## PtSi3P2 in P1, #1
r2SCAN+SOC results
remark: The undoped crystal's own electrons and holes change the coefficient by 10 μV/K or more up to 10¹⁹ per cm³ at 900 K, and the second set's often at heavier doping and lower temperature too. Those values hang on the gap, and on giving electrons and holes the same relaxation time. r2SCAN usually makes a gap too narrow. HSE06 gives these bands a gap of 1.00 eV
intrinsic Seebeck coefficient at room temperature: -241 μV/K

## Mo2FeNi3 in P6_3/mmc, #194
r2SCAN+SOC results
magnetocrystalline anisotropy energy per unit volume: -1.70 MJ/m³
magnetocrystalline anisotropy energy: -0.20 meV per magnetic atom

## Sr2PaO4 in Pbam, #55
r2SCAN shifted to the HSE06 gap results
real part of the complex refractive index at 589 nm: 1.54

## Sr2HgBiP in P2_1/m, #11
r2SCAN+rVV10 results
principal component of the electric field gradient at the mercury site: 52.6 ×10²¹ V/m²
quadrupole asymmetry parameter for mercury: 0.58
size of the Hg NMR quadrupolar coupling CQ: 492 MHz
highest Hg NQR frequency: 259 MHz

## strontium orthoborate in R-3c, #167, at a temperature of 300 K
r2SCAN results
median phonon MFP for thermal transport: 2.1 nm
κ-weighted median phonon relaxation time: 1.2 ps

## beta-metaboric acid, conduction-band electrons
r2SCAN+SOC results
maximum power factor divided by relaxation time at 600 K: 12 ×10¹⁰ W/(m K² s)
maximum power factor divided by relaxation time at 900 K: 24 ×10¹⁰ W/(m K² s)

## Pt2AuB2 in I4/mmm
r2SCAN results
principal component of the electric field gradient at the platinum site: -11.4 ×10²¹ V/m²
quadrupole asymmetry parameter for platinum: 0.00
principal component of the electric field gradient at the gold site: 16.1 ×10²¹ V/m²
quadrupole asymmetry parameter for gold: 0.00
size of the Au NMR quadrupolar coupling CQ: 213 MHz
highest Au NQR frequency: 107 MHz

## La5O2NS4 in C2/m, #12, fluorine incorporated on the sulfur sublattice (F(S)), Wyckoff site 4i, x = 0.34, y = 0, z = 0.76
r2SCAN with HSE06 band edges results
remark: further charges may be stable
charge-state transition level (+1/0) referenced to the VBM: 2.23 eV

## ScTa4Mn5 in P4/mmm, #123
r2SCAN+SOC results
scandium orbital moment m_orb for S ∥ c: 0.015 Bohr magnetons
orbital moment per Sc atom (M ∥ a): 0.014 Bohr magnetons

## orthorhombic Sr3As4 (010)/cubic CsPbCl3 (110) junction
r2SCAN+rVV10 with HSE06 band edges results
remark: this method missed its lab check
conduction-band edge of Sr3As4 above that of CsPbCl3: 0.33 eV

## SrY2Si3O10 in P-1, #2, vanadium incorporated on the yttrium sublattice, Wyckoff 2i, x = 0.34, y = 0.24, z = 0.69, growth conditions giving the defect its lowest formation energy
r2SCAN with HSE06 band edges results
formation energy E_f of the defect with charge +2 for a Fermi level at the top of the valence band: -3.63 eV
formation energy E_f of the defect with charge +1 for a Fermi level at the top of the valence band: -2.17 eV
formation energy E_f of the defect with charge 0 for a Fermi level at the top of the valence band: 0.40 eV
formation energy E_f of the defect with charge -1 for a Fermi level at the top of the valence band: 4.93 eV
formation energy E_f of the defect with charge -2 for a Fermi level at the top of the valence band: 11.81 eV

## CaIr3Ga2 in P6/mmm, #191, iridium-193 Mössbauer spectra
r2SCAN results
quadrupole splitting (QS) at the Ir site: -2.56 mm/s
principal component of the electric field gradient at the iridium site: -16.3 ×10²¹ V/m²
quadrupole asymmetry parameter for iridium: 0.33

## KLiBiF6 in P-31c, #163
r2SCAN results
calculated energy band gap: 0.55 eV

## Cu3VO6 in Cmc21, at 300 K
r2SCAN results
wavenumber below which modes carry 90% of the heat in a polycrystal with 100 nm grains: 259 cm-1

## Er3Fe5O12 in Ia-3d
r2SCAN results
total magnon bandwidth W_mag: 125 meV

## orthorhombic Gd3NbO7 (100)/cubic GeTe (110) junction
r2SCAN+rVV10 with HSE06 band edges results
remark: 4f levels left out
valence-band edge of Gd3NbO7 above that of GeTe: -3.10 eV
conduction-band edge of Gd3NbO7 above that of GeTe: 0.89 eV

## V3Ni4Pt4 in Immm, #71
r2SCAN+SOC results
magnetocrystalline anisotropy energy per unit volume: 0.55 MJ/m³
magnetocrystalline anisotropy energy: 0.25 meV per magnetic atom

## Mn2Hg5 in P4/mbm
r2SCAN+SOC results
manganese orbital moment m_orb for S ∥ c: -0.032 Bohr magnetons
orbital moment per Mn atom (M ∥ a): -0.037 Bohr magnetons

## Ti3Ir2Sn3 in P-62m, #189, iridium-193 Mössbauer spectra
r2SCAN results
quadrupole splitting (QS) at the Ir site: 0.03 mm/s
principal component of the electric field gradient at the iridium site: 0.186 ×10²¹ V/m²
quadrupole asymmetry parameter for iridium: 0.52

## Fe2CoPdN in P4/mmm, #123
r2SCAN+SOC results
iron orbital moment m_orb for S ∥ c: 0.059 Bohr magnetons
palladium orbital moment m_orb for S ∥ c: 0.039 Bohr magnetons
orbital moment per Fe atom (M ∥ a): 0.057 Bohr magnetons

## Zr2Br3Cl3 in Pm, #6
r2SCAN+rVV10 shifted to the HSE06 gap results
direct absorption coefficient at 589 nm: 23 per μm

## PdPt3Sb8 in R-3, #148
r2SCAN results
principal component of the electric field gradient at the platinum site: -6.59 ×10²¹ V/m²
quadrupole asymmetry parameter for platinum: 0.24

## Na5FeCl8 in Cmmm, #65
r2SCAN+SOC results
μ_orb of Fe (spins ∥ [0.12 1 0]): 0.030 Bohr magnetons
iron orbital moment m_orb for S ∥ c: 0.027 Bohr magnetons

## Sr2HfRuO6 in Fm-3m, #225
r2SCAN results
spin-wave stiffness: 530 meV Å²
exchange stiffness constant Aex: 3.3 pJ/m

## CsCrH3 in P63/mmc
r2SCAN+SOC results
chromium orbital moment m_orb for S ∥ c: -0.012 Bohr magnetons
orbital moment per Cr atom (M ∥ a): -0.016 Bohr magnetons

## Y3PdZn in Fmmm
r2SCAN results
principal component of the electric field gradient at the palladium site: 6.57 ×10²¹ V/m²
quadrupole asymmetry parameter for palladium: 0.73
size of the Pd NMR quadrupolar coupling CQ: 105 MHz
highest Pd NQR frequency: 29.0 MHz
principal component of the electric field gradient at the zinc site: -0.16 ×10²¹ V/m²
quadrupole asymmetry parameter for zinc: 1

## Ti3Rh2Au in P4/mmm, #123
r2SCAN+SOC results
magnetocrystalline anisotropy energy per unit volume: 0.33 MJ/m³
magnetocrystalline anisotropy energy: 0.096 meV per magnetic atom
anisotropy field Ba: 3.6 T
magnetic hardness parameter √(K/(μ₀M_s²)): 2.81
upper bound on (BH)_max: 10 kJ/m³

## SrEu2I6 in P-31m, #162
r2SCAN+SOC results
magnetocrystalline anisotropy energy per unit volume: 0.011 MJ/m³
magnetocrystalline anisotropy energy: 0.014 meV per magnetic atom

## Hf2Mn3Si in C2/m, #12
r2SCAN+SOC results
μ_orb of Hf (spins ∥ [0.47 0 1]): -0.034 Bohr magnetons
Hf orbital moment for magnetization along the b axis: -0.035 Bohr magnetons

## La3Pt2Zn2Ge4 in Immm, #71, neutral germanium vacancy (V(Ge)), under Ge-rich conditions, 4j site with fractional coordinates 0.5, 0, 0.19
r2SCAN results
unrelaxed defect formation energy: 2.50 eV

## Fd-3m C(110) on Cc Cu2SiS3(010)
r2SCAN+rVV10 results
W_sep: 1.55 J/m²
interface dipole (ID): 0.22 eV

## Na2PdC2 in P-3m1, holes
HSE06+SOC results
S at carrier concentration 1e+18 cm⁻³ and T = 300 K: 647 μV/K
S at carrier concentration 1e+19 cm⁻³ and T = 300 K: 450 μV/K
S at carrier concentration 1e+20 cm⁻³ and T = 300 K: 263 μV/K
S at carrier concentration 1e+21 cm⁻³ and T = 300 K: 133 μV/K